{"formula": "monoclinic InBiSb2Se6", "sg": "Cm, #8", "case": "ultrathin sheet, 1 layer", "xc": "HSEsol", "remark": "doubtful", "electron affinity [eV]": 4.63}
{"formula": "BiScSb2Se6", "case": "ultrathin sheet", "xc": "DFT-PBEsol", "remark": "doubtful", "electron affinity [eV]": 4.45}
{"formula": "InGaAsSb", "sg": "Cm", "case": "(010) surface, 8.6 Å film", "xc": "DFT-HSE06", "electron affinity [eV]": 3.65}
{"formula": "rhombohedral Zn3BeS2Se2(11-20)", "sg": "R3m, #160", "case": "9.5 Å film", "xc": "SG4", "electron affinity [eV]": 3.43}
{"formula": "HgZn4S3Se2", "sg": "Imm2", "case": "(100) surface, 7.9 Å film", "xc": "DFT-r2SCAN", "electron affinity [eV]": 4.08}
{"formula": "rhombohedral Sb2S2Te", "sg": "R-3m, #166", "case": "ultrathin sheet, 1 layer", "xc": "rMS-RPBEl", "electron affinity [eV]": 4.58}
{"formula": "monoclinic ZnPb2O2Cl2", "sg": "C2/m, #12", "case": "ultrathin sheet, 1 layer", "xc": "r²SCAN+rVV10", "electron affinity [eV]": 2.33}
{"formula": "MgHg2Te3", "sg": "Imm2", "case": "(010) surface, 13.8 Å film", "xc": "DFT-r2SCAN", "electron affinity [eV]": 4.36}
{"formula": "orthorhombic AlGa2N3(110)", "sg": "C222_1, #20", "case": "8.5 Å film", "xc": "DFT-HSE06", "electron affinity [eV]": 5.39}
{"formula": "rhombohedral AlZnPS(11-20)", "sg": "R3m, #160", "case": "9.6 Å film", "xc": "DFT-HSE06", "electron affinity [eV]": 3.77}
{"formula": "Bi2Sb2S3Te3", "sg": "P2/m", "case": "sheet, 1 layer", "xc": "DFT (LDA)", "electron affinity [eV]": 4.97}
{"formula": "CuCd2GaS4", "sg": "Cm", "case": "(010) surface, 5.8 Å film", "xc": "DFT-r2SCAN", "electron affinity [eV]": 4.02}
{"formula": "orthorhombic ordered Mg0.5Zn0.5S(010)", "sg": "Pnma, #62", "case": "7.3 Å film", "xc": "r²SCAN+D3(BJ)-ATM", "remark": "doubtful: the cells may differ in a second way, such as a distortion that only some of them made, so their differences needn't come from the stated change", "electron affinity [eV]": 3.03}
{"formula": "monoclinic ordered PtSe1.5Te0.5", "sg": "Pm, #6", "case": "ultrathin sheet, 2 layers", "xc": "r²SCAN+D3(BJ)", "remark": "doubtful", "electron affinity [eV]": 4.23}
{"formula": "TlCdAsBr6", "sg": "P312", "case": "(11-20) surface, 10.4 Å film", "xc": "DFT-r2SCAN", "electron affinity [eV]": 3.51}
{"formula": "rhombohedral SiBiTe3", "sg": "R-3, #148", "case": "ultrathin sheet, 2 layers", "xc": "sX-LDA", "electron affinity [eV]": 4.20}
{"formula": "CuAsTe3", "sg": "Cmc21", "case": "(110) surface, 12.4 Å film", "xc": "optPBE-vdW", "electron affinity [eV]": 4.40}
{"formula": "CaSb2F12", "case": "neutral F vacancy (site 1 of 6) in a sheet, 30-atom cell", "xc": "DFT (LDA)", "remark": "doubtful", "electron affinity [eV]": 7.64}
{"formula": "monoclinic ZnSnS2", "sg": "Cm, #8", "case": "ultrathin sheet, 1 layer", "xc": "MS-PBEl", "remark": "doubtful", "electron affinity [eV]": 3.84}
{"formula": "monoclinic Zn3MgSeTe3(010)", "sg": "Cm, #8", "case": "4.3 Å film", "xc": "DFT-r2SCAN", "electron affinity [eV]": 2.79}
{"formula": "monoclinic BiCa2F(001)", "sg": "P2_1/c, #14", "case": "13.8 Å film", "xc": "r²SCAN+SOC", "electron affinity [eV]": 2.04}
{"formula": "InScO3", "sg": "P63/mmc", "case": "(11-20) surface, 5.1 Å film", "xc": "DFT-PBEsol", "electron affinity [eV]": 3.39}
{"formula": "monoclinic TaSrF7(010)", "sg": "P2_1/m, #11", "case": "10.8 Å film", "xc": "DFT-r2SCAN", "electron affinity [eV]": 3.70}
{"formula": "monoclinic ZnSnCdO3(010)", "sg": "P2_1/m, #11", "case": "6.6 Å film", "xc": "DFT-PBEsol", "electron affinity [eV]": 4.21}
{"formula": "orthorhombic PbCa2(100)", "sg": "Pnma, #62", "case": "11.0 Å film", "xc": "DFT-r2SCAN", "electron affinity [eV]": 2.17}
{"formula": "orthorhombic Zn2MgS3(100)", "sg": "Cmc2_1, #36", "case": "11.6 Å film", "xc": "LAK", "electron affinity [eV]": 3.16}
{"formula": "CdRb2F2Cl2", "case": "(100) surface slab, about 9 Å thick (on the ordered crystal's own axes)", "xc": "DFT-HSE06", "electron affinity [eV]": 1.77}
{"formula": "InAlO3", "sg": "R3c", "case": "(11-20) surface, 10.3 Å film", "xc": "SOGGA", "electron affinity [eV]": 4.62}
{"formula": "trigonal Pb2MgS2Se(11-20)", "sg": "P3m1, #156", "case": "4.1 Å film", "xc": "DFT-r2SCAN", "electron affinity [eV]": 2.67}
{"formula": "monoclinic B3NPAs(010)", "sg": "Cm, #8", "case": "7.4 Å film", "xc": "DFT-PBEsol", "electron affinity [eV]": 4.45}
{"formula": "Ti2TeSe6", "sg": "C2/m", "case": "sheet, 2 layers", "xc": "r²SCAN+D3(BJ)", "electron affinity [eV]": 5.26}
{"formula": "rhombohedral CdPb3Te4(11-20)", "sg": "R-3m, #166", "case": "4.5 Å film", "xc": "DFT-r2SCAN", "electron affinity [eV]": 3.67}